Calculated properties

Within HSE06 on r2SCAN geometries, an O atom (bonded to 2 In and 1 Zn at 1.91 to 2.13 Å) in amorphous ternary oxide containing indium and zinc in a mole ratio of 1 to 5 (no defects, quench #5) (remark: such values missed their lab check; a learned potential made the glass) is found to have a quadrupole coupling C_Q of ¹⁷O of 4.62 MHz.

Within HSE, a sulfur-vacancy complex (VSi–SSi) in silicon (ground-state structure at each charge state q) (remark: the spin is unsure) is found to have a transition level above valence band (0/-1) of 1.06 eV, a pressure coefficient of the transition level's height above the valence band (0/-1) of 26 meV/GPa and a pressure coefficient of the transition level's depth below the conduction band (0/-1) of -44 meV/GPa.

An iron substitutional on silicon (FeSi) in 3C-silicon carbide (M$_{tot}$ = 2 μ_B at q = +2, M$_{tot}$ = 1 μ_B at q = +1) was studied in DD-r2SCAN (remark: the spin is unsure), where its transition level above valence band (+2/+1) equals 0.38 eV and its transition level below conduction band (+2/+1) equals 2.22 eV.

Within r²SCAN, the bound Ar–vacancy pair, with the vacancy on the Ir site, in iridium oxide in P4$_2$/mnm, #136 (Ar coordinated by 6 O, vacancy formation energy included, Ar referenced to Ar gas and removed Ir to elemental Ir) (remark: not checked against measurements) is found to have a solution energy (without zero-point energy) of 8.58 eV and a solution energy (with zero-point energy) of 8.63 eV.

Within LDA, RbNbO$_3$ perovskite (stress-free, space group Amm2, pseudocubic axes a ≤ b ≤ c) (remark: this method missed its lab check; the perovskite cell is probably only metastable; the structure is a saddle, not a minimum) is found to have a lattice constant a of 3.973 Å, a lattice constant b of 4.039 Å, a lattice constant c of 4.039 Å and a volume per formula unit of 64.82 Å³.

One Kr atom in non-crystalline Ta$_2$O$_5$ (at rest in the deepest energy well of a single cell, centered 2.81 Å from the closest atom of the undisturbed matrix, with a closest contact of 2.96 Å between Kr and O) was studied in r2SCAN+rVV10 (remark: a learned potential made the glass), where its harmonic wavenumber of the guest with the glass held still (highest mode) equals 120 cm-1, its harmonic wavenumber of the guest with the glass held still (2nd highest mode) equals 90 cm-1 and its harmonic wavenumber of the guest with the glass held still (3rd highest mode) equals 50 cm-1.

An ordered monolayer of the thiol C7H8S (R-SH → RS* + H*, R = benzyl, H* on a surface anion) on pristine (10-10) face of AlN (4.32 molecules/nm², 2 per cell) was studied in optB88-vdW on rev-vdW-DF2 geometries (remark: this kind of calculation missed its lab check; such changes were mostly too negative), where its change in work function on coating (the step in the vacuum level, with no band bending) equals -0.32 eV.

Within r²SCAN, an ordered alloy with Ta on 1 of 16 Ru sites in Ru in P63/mmc (neutral Ru15Ta cell of symmetry P-6m2, in tension along [0001], other stresses relaxed) (remark: run without spin, though a magnetic state lies lower at the highest stress) is found to have a volume change (at 1% tensile strain) of 0.5 %, a volume change (at 2.5% tensile strain) of 1.4 %, a volume change (at 5% tensile strain) of 2.9 %, a volume change (at 7.5% tensile strain) of 4.5 %, a volume change (at 8.8% tensile strain) of 5.3 % and a volume change (at 10% tensile strain) of 6.0 %.

Within harmonic transition-state theory on optB88-vdW//rev-vdW-DF2, the reaction SiH$_3$Cl* → SiH$_2$Cl* + H* on Si-terminated TaSi$_2$(10-12) precovered with 7.9 CH$_3$O per nm² (supercell area of 1.53 nm²) (remark: the same calculation in rev-vdW-DF2 missed its lab check on clean surfaces' barriers; the surface itself rearranges; an adsorbed state may be short-lived; it may split as it lands; the layer has a lower arrangement that the search missed; the saddle has no imaginary mode on a rigid slab; the search may have missed a lower arrangement of the layer; may include a further rebuilding of the surface; the saddle is mainly another motion than the bond's breaking) is found to have a log10 of the forward rate constant in s⁻¹ (200 °C) of 10.4, a log10 of the forward rate constant in s⁻¹ (300 °C) of 10.8 and a log10 of the forward rate constant in s⁻¹ (400 °C) of 11.1.

Within r2SCAN+rVV10, an α-In$_2$Se$_3$-type monolayer of Al$_2$Se$_2$Te (Se-Al-Se-Al-Te from the bottom) (polar structure (tetrahedral metal below), homogeneous polarization reversal with the lattice held fixed) (remark: not checked against measurements) is found to have a switching barrier (from the polar form) of 247.48 meV per 5-atom cell and a switching barrier (back from the reversed form) of 163.06 meV per 5-atom cell.

Within DD-r2SCAN, a nitrogen substitutional on oxygen (NO) in zircon-type ZrSiO$_4$ (net magnetization 1 μB (q = +2), 0 μB (q = +1), metastable geometry for q = +1) (remark: one charge is never the lowest (negative U); the same atoms are lower as another defect) is found to have a mass-weighted displacement ΔQ between the charge states (+2/+1) of 1.84 amu^½ Å and a largest displacement of an atom between the charge states (+2/+1) of 0.12 Å.

substitutional Cu on the Al site at the Al$_3$Sc(111)/Ru(0001) coincidence interface (area per solute 0.87 nm², surface cell ratio 3:13, relative rotation 16.1°, residual Ru strain 2.7% / 2.7%) was studied in GGA-PBEsol (remark: the same calculation in r2SCAN missed its lab check; an idealized interface, with no sites tried inside the Ru; the conductor would break within itself first), where its Rice-Wang change in the work of separation per solute atom (negative if embrittling) (solute on the Al3Sc fracture surface) equals 0.32 eV.